{"compound": "In2O3 (Ia-3) doped with aluminum to 9.5×10²⁰ cm⁻³ (3.12% of the indium sites)", "system": "charge-neutral periodic doping, site bonded to 6 oxygen atoms, cell fixed to the undoped r2SCAN lattice, dopant site symmetry -3, no spin-orbit interaction", "method": "LAK on r2SCAN geometries", "remark": "the same calculation in HSE06 missed its lab check; another form is close in energy, and other methods may prefer it", "calculated change in the band gap on doping (between the host-like band edges) [eV]": -0.011}
{"compound": "Cu2O(100) with 5.6 bridging OH per nm² (a model of copper's native oxide)", "system": "tricarbonyl(1,3-cyclohexadiene)ruthenium adsorbed, 1.43 nm² cell", "method": "optB88-vdW//r2SCAN+rVV10", "remark": "not checked against measurements", "molecular adsorption energy (negative if bound) [eV]": -0.80}
{"compound": "otherwise H-covered Si(001)-2×1", "system": "reaction SiH3* + H* → SiH2* + H2(g) (elimination from an adsorbed fragment; the group's H leaves with the other site's H) at the two atoms of one dimer (Si-SiH3 and Si-H), 2.36 nm² cell", "method": "ωB97M-V//r2SCAN+rVV10", "remark": "not checked against measurements", "reaction energy (to the separated products, at the best site found) [eV]": 1.55}
{"compound": "[Ga(C2H4NO2)(H2O)4]²⁺ complex in water", "system": "octahedral, singlet, ligand bound by 1 amine N and 1 carboxyl O; ligand, in any protonation state: glycinate", "method": "B3LYP-D4/C-PCM with no outer waters", "O-H bond length of the most positive H [Å]": 0.974, "zero-point energy [kJ/mol]": 454.1, "coordination number of Ga": 6}